| Crystal | Symmetry | Case | Method | Remark | Result |
|---|---|---|---|---|---|
| CaSeO₄ (calcium selenate) | Pmn2₁ | - | PBEsol | - | lowest optical-branch frequency at the BZ center (negative for an imaginary mode) 80.69 cm-1; mean high-frequency relative permittivity 2.974; average lattice thermal conductivity at room temperature 1.690 W/(m·K); Tr(κL)/3 at room temperature with zero isotopic mass variance 1.694 W/(m·K); n∞ (orientational average) 1.724 |
| Sc₂GaBP₄ | Pm | - | WC | - | theoretical band gap 0.00 eV |
| Mo₄S₇Te | R3m | - | r2SCAN+SOC | - | E_form -0.71 eV/atom |
| Ti₂Pr₂O₅S₂ | I4/mmm | - | r2SCAN | - | mean atomic volume 15.8 Å³ per atom |
| VTiCN | R-3m | - | PBEsol | without LO-TO splitting | highest Γ-point phonon frequency 710 cm-1 |
| RuPdCaSi₂ | I4̄m2 | - | RPA@r2SCAN | - | E_form -0.71 eV/atom |
| VMoC | Cmmm | - | LDA | - | electronic DOS in a window of about ±0.2 eV centered on the Fermi energy 0.728 states/eV per atom |
| YZrGe | P4/nmm | - | r2SCAN+SOC | - | E_form -0.83 eV/atom |
| NiBa₃O₄ | R3̄c | -1.2% uniaxial strain parallel to [112̄0] | PBEsol | without LO-TO splitting | highest Γ-point phonon frequency 608 cm-1 |
| PtCoF₆ | R3̄ | ε_biax = +1.6% in the (101̄0) plane, all other strains zero | r2SCAN | - | net magnetization 0.38 Bohr magnetons per atom |
| ScInZr2O4 | Cmmm | - | LDA | - | electronic DOS in a window of about ±0.2 eV centered on the Fermi energy 0.409 states/eV per atom |
| Li3BaSr2P3 | R32 | - | PET-OMat-S+D3(BJ) (machine-learned potential) | - | shear sound speed (polycrystalline) 2.841 km s⁻¹; θD^el 331.8 K |